Calculated properties

According to hybrid DFT (HSE06), the (111) surface plane of half-Heusler BiDyNi (Bi termination above Ni, from the bulk band edges) (remark: 4f levels left out) has an electron affinity of 4.4 eV.
According to hybrid DFT (HSE06), the (100) surface plane of BaGeO5Zr [C2/c, #15] (O termination above O and BaZrGeO, from the bulk band edges) has an electron affinity of 1.9 eV.
According to hybrid DFT (HSE06), Ru on Y's site in YAG (Y3Al5O12) [Ia-3d] has a charge-state transition level (2+/+) referenced to the VBM of 0.87 eV, a charge-state transition level (2+/+) under the CBM of 5.43 eV, a charge-state transition level (+/0) referenced to the VBM of 2.21 eV, a donor ionization energy (+/0) of 4.09 eV, an acceptor ionization energy (0/-) of 3.75 eV and a charge-state transition level (0/-) under the CBM of 2.56 eV.
At the DFT (r2SCAN) level, Sb at infinite dilution in Co3Ga2Ge [Cmmm, #65] (remark: it replaces Ge; with a chemical potential of -0.21 eV for the replaced atom) shows a solution energy relative to the elemental solute of 0.92 eV.
According to DFT (r2SCAN), the (001) surface plane of Al3Si2Y2 [C2/m, #12] (Si termination above Y) has an electron work function of 3.7 eV.
At the r2SCAN with HSE06 band edges level, Sr vacancy in SrSc2O4 [Pnma] shows an unpaired-electron count n_unp at a net charge of +1 of 1, an unpaired-electron count n_unp at a net charge of 0 of 0.00, an unpaired-electron count n_unp at a net charge of -1 of 1 and an unpaired-electron count n_unp at a net charge of -2 of 0.00.
At the DFT (r2SCAN) level, Sc9Te2 [Cmc21] shows an enthalpy of formation of -0.5 eV per atom.
According to r2SCAN+rVV10, the (100) surface plane of dithallium tritelluride [C2/c, #15] (half a plane of Te termination above Tl) has an average surface stress (f_xx + f_yy)/2 (positive in tension) of 0.3 N/m.
At the r2SCAN+rVV10 with HSE06 band edges level, Mo vacancy in MoS2 [P63/mmc] (in the growth that favours it most) (remark: The perfect crystal gains by a distortion that a defect or a carrier set off in another calculation, so it is probably unstable at 0 K, and these numbers are for the undistorted form) shows a defect formation energy of the +1 charge state for E_F at the valence band edge of 4.61 eV, a defect formation energy of the 0 charge state for E_F at the valence band edge of 4.51 eV, a defect formation energy of the -1 charge state for E_F at the valence band edge of 5.27 eV, a defect formation energy of the -2 charge state for E_F at the valence band edge of 6.54 eV, a defect formation energy of the -3 charge state for E_F at the valence band edge of 7.96 eV and a defect formation energy of the -4 charge state for E_F at the valence band edge of 9.14 eV.
According to DFT (r2SCAN), the (201) surface plane of Ga3Pd5 [Pbam, #55] (PdGa termination above Pd) has an electron work function of 4.8 eV.
At the DFT (r2SCAN) level, the (10-10) surface plane of C40 tantalum disilicide (half a plane of Ta termination above 2 Si) shows a surface formation energy of 2.4 J/m².
At the DFT (r2SCAN) level, palladium interstitial migration in 3C-silicon carbide [F-43m, #216] (q = 0) shows a migration barrier in all three dimensions of 1.86 eV.
At the DFT (r2SCAN) level, the (10-11) surface plane of BNaPt3 [P6/mmm, #191] (Na termination above 3 Pt) shows an electron work function of 3.6 eV.
According to r2SCAN+U, the (11-20) surface plane of delafossite silver ferrite [R-3m, #166] (AgFeO2 termination above AgFeO2, from the bulk band edges) has an electron affinity of 3.7 eV.
According to r2SCAN+rVV10 with HSE06 band edges, a hafnium substitutional on niobium (Hf_{Nb}) in Au3NbTe4 [P-43m, #215] has an acceptor ionization energy (0/-) of 0.05 eV and a charge-state transition level (0/-) under the CBM of 1.52 eV.
At the r2SCAN with HSE06 band edges level, Al on Zn's site in ZnWO4 [P2/c] (remark: further charges may be stable) shows a ZPL position for hole capture by a center of charge 0 of 3.91 eV, a structural relaxation energy after a defect of charge 0 captures a hole of 0.65 eV, a mean phonon energy ħω for hole capture at q = 0 of 84 meV, a Huang–Rhys factor (lower bound) for hole capture in the 0 charge state of 7.8, a crossing-point barrier for nonradiative multiphonon hole capture by the center in charge state 0 of 4.05 eV and a photoluminescence peak energy for radiative recombination of a valence-band hole with the defect in charge state 0 of 3.26 eV.
According to DFT (r2SCAN), the (100) surface of LaSb3O9 [Cmcm] (ending in 2 O over LaSb3O5, from the bulk band edges) has an ionization potential (IP) of 7.8 eV.
At the DFT (r2SCAN) level, the (111) surface plane of MoO6PTl [Fddd, #70] (O termination above O and TlO, from the bulk band edges) shows an ionization potential (IP) of 7.9 eV.
At the r2SCAN+rVV10 level, Cr2Se6Ta [C2/m, #12] shows an E_exf of 20.7 meV/Å², an E_exf of 74 meV per atom, an interlayer binding energy for an energetically more favourable stacking of 23.3 meV/Å², a density of states D(E_F) of the free-standing layer of 0.29 per eV per atom and a Φ_monolayer of 5.82 eV.
At the DFT (r2SCAN) level, the (001) surface plane of C6Cs2KN6Rh [P2_1/c, #14] (N termination above half a plane of Cs and C) shows a surface relaxation Δz of the outer N atoms (relative to the slab center, outward positive) of 0.02 angstrom.
According to r2SCAN+U, the (001) surface plane of angelellite (As2Fe4O11) (O termination above FeO, from the bulk band edges) has an electron affinity of 4.5 eV.
At the r2SCAN with HSE06 band edges level, interstitial Y in Y2(CO3)3 [I213] (in the growth that favours it most) (remark: further charges may be stable) shows a ΔH_f (E_F = E_VBM + E_g/2) of 4.27 eV.
At the DFT (r2SCAN) level, the (010) surface plane of GaNTi3 [Cmcm, #63] (2 Ga termination above 2 Ti and, on the other side, 2 Ti termination above Ti) shows an average surface energy of 2.42 J/m² and a directionally averaged mean tensile surface stress f of 1.8 N/m.
At the DFT (r2SCAN) level, the (211) surface plane of pyrochlore O7V2Y2 (half a plane of YV termination above 2 O) shows a surface relaxation Δz of the outer V atoms (relative to the slab center, outward positive) of -0.25 angstrom and a surface relaxation Δz of the outer Y atoms (relative to the slab center, outward positive) of -0.35 angstrom.